Simulation summary

When a P dopant on a N site (site 1 of 4) in HfNbCN (space group P4mm) (25% P doping) is calculated with r²SCAN, the density of states within about 0.4 eV of the Fermi level is 0.327 states/eV per atom.